Within r2SCAN+rVV10, polar orthorhombic (Pca21) HfO2 with Si on 3.12% of the cation sites and Ti on 3.12% of the cation sites (stress-free, one quasi-random Hf30SiTiO64 cell) is found to have an effective coordination of O atoms of 3.2 and a mean bond length around O of 2.098 Å.
Within PBE0-D3(BJ)//ωB97X-D3(BJ), gaseous Rh(MeCp)(C2H4) (name: (ethylene)(methylcyclopentadienyl)rhodium) is found to have an electronic energy of the triplet state with respect to the singlet state of 0.36 eV.
Within PBE0-D3(BJ)/SMD//B3LYP-D4, the wet-etch step in which aqueous HF2⁻ breaks the Zr-O bond of the ZrO2 cluster model Zr(OH)2F-OZr(OH)3 (3 further explicit waters, etchant at 1 mol/L, a path on which the metal first binds the new group) (remark: this method missed its lab check; includes the metal's uptake of water; the metal may hold too few waters; forms with a further bridge, which can be much lower, were left out) is found to have a Gibbs free energy change from the separated reactants to the product complex at 25 °C of -109.7 kJ/mol.
The reaction [C2H6N]* + Hf(NEtMe)4 → NEtMe* + [C2H6N]Hf(NEtMe)3 (Hf(NEtMe)4 = tetrakis(ethylmethylamido)hafnium) at a full inhibitor layer of bis(dimethylamino)dimethylsilane (bound by SiMe2(NMe2)2 → SiC4H12N* + C2H6N*; 1.3 per nm²) on clean (110) facet of W (1.48 nm² cell) was studied in r2SCAN+rVV10 (remark: not checked against measurements; from a constrained structure, not a true saddle), where its E_TS relative to the separated reactants equals 2.30 eV and its reaction barrier from the adsorbed state equals 3.15 eV.
Within PBEsol on HSE06 geometries, a complex of an O-site vacancy and Si replacing Hf in monoclinic hafnium oxide [P2_1/c, no. 14] (charge +1, spin 1/2, on the O site with 3 Hf at a mean 2.08 Å, about C1 symmetry) (remark: this charge is never the stable one) is found to have a total spin population on the Hf atoms of 0.63 electrons, a total spin population on the O atoms of 0.36 electrons and a total spin population on the Si atoms of 0.01 electrons.
Within B2GP-PLYP-D3(BJ)//ωB97X-D3(BJ), the gas-phase dissociation MgCp2 → MgCp + Cp (remark: not checked against measurements) is found to have a bond dissociation energy at 0 K of 3.48 eV.
A complex of an interstitial H atom and a N-site vacancy in beta-silicon nitride (charge -2, on the N site with 3 Si at 1.73 to 1.74 Å, atom: N with 3 Si at 1.69 to 1.95 Å, 2.5 Å from the defect) was studied in r2SCAN ΔSCF (remark: such values missed their lab check), where its N 1s core-level shift relative to the same site in the perfect crystal equals -2.11 eV, its N 1s core-level binding energy shift relative to the average over N sites in the perfect crystal equals -2.01 eV, its initial-state N 1s binding-energy shift with respect to the corresponding site in the pristine crystal equals -1.82 eV and its final-state relaxation contribution to the N 1s BE shift from the perfect-lattice value at the same site equals -0.29 eV.
Within PBEsol ΔSCF on r2SCAN+rVV10 geometries, an O atom (bonded to H, and to 3 Mo of the surface) of intact adsorbed OH on Mo(110), with half a layer of O in threefold hollows (2×1) (coverage 0.89 per nm²) (remark: not checked against measurements) is found to have an O 1s BE shift from O with 2 bonded H neighbors in H2O vapor (WF of the adsorbate-free surface added) of -2.50 eV.
vacancy-compensated Co-doped Pca2₁ ZrO2, Co on 9.38% of cation sites and vacancies on 4.69% of O sites (stress-free, one quasi-random Zr29Co3O61 cell) was studied in r2SCAN+rVV10, where its orientationally averaged static dielectric constant, clamped cell equals 23.7, its clamped static relative permittivity along a (long axis) equals 21.3, its ε_22^S (static) equals 24.0 and its polar-axis (c) static dielectric constant, strain-clamped equals 26.0.
The reaction Ru(EtCp)2 → C14H17Ru* + H* (by C-H scission; Ru(EtCp)2 = bis(ethylcyclopentadienyl)ruthenium) at a full inhibitor layer of hexanethiol (bound by HexSH → C6H13S* + ½ H2; 5.7 per nm²) on clean (0001) facet of Ru (1.57 nm² cell, gas at 10 Pa) was studied in transition-state theory on rev-vdW-DF2//r2SCAN+rVV10 (remark: not checked against measurements; a structure isn't fully relaxed; from a constrained structure, not a true saddle; the inhibitors move aside, over an unknown barrier; with estimated vibrations), where its Arrhenius activation energy referenced to the adsorbed state at 250 °C equals 6.47 eV, its log10 k_fwd (k_fwd in s⁻¹, adsorbed reactant) at 250 °C equals -49.5 and its base-10 logarithm of the reactive sticking coefficient, 250 °C equals -65.5.
gaseous GaH3(OMe2) (name: (dimethyl ether)trihydridogallium) was studied in PBE0-D3(BJ)//ωB97X-D3(BJ) (remark: not checked against measurements), where its vertical IP equals 9.81 eV and its IP_ad equals 8.75 eV.
Within LDA, wurtzite Al0.67Sc0.33N with 2.08% Mg on the cation sublattice and 2.08% O on the anion sublattice (stress-free, one quasi-random Al31Sc16MgN47O cell) is found to have an open-circuit LA velocity along c, v_L^D of 8.47 km/s.
Ce-alloyed polar Pca2₁ ZrO2 with Ce on 6.25% of cation sites ((111) film at +3% biaxial strain, one quasi-random Zr30Ce2O64 cell, single domain, axis 1 the long one and 3 along the polarization as counted from fluorite) was studied in r2SCAN (remark: not checked against measurements; the polar phase is strongly distorted), where its stiffness coefficient C11 equals 170 GPa, its stiffness coefficient C22 equals 324 GPa, its stiffness coefficient C33 equals 339 GPa, its stiffness coefficient C23 equals 87 GPa, its stiffness coefficient C13 equals 27 GPa and its stiffness coefficient C12 equals 36 GPa.
the gas-phase dissociative ionization e⁻ + GaMe(SiMe3) → GaMe⁺ + SiMe3 + 2 e⁻ was studied in ωB97M-V//ωB97X-D3(BJ) (remark: not checked against measurements), where its thermodynamic threshold energy at 0 K equals 9.04 eV.
Within r2SCAN+rVV10, layered hexagonal (held flat) ZnO (clamped to the wurtzite phase's (0001) plane at -3% biaxial strain) is found to have a cell volume per cation of 21.52 Å^3, an axial ratio c/a of 1.623 and an average biaxial film stress σ_f (compressive negative) of -40.0 GPa.
Within optB88-vdW//rev-vdW-DF2, SiF3N(CH3)2* → N(CH3)2* + SiF3* on Si-terminated C54-TiSi2(111) (remark: not checked against measurements) is found to have a ΔE of reaction with adsorbates at infinite separation of -0.21 eV.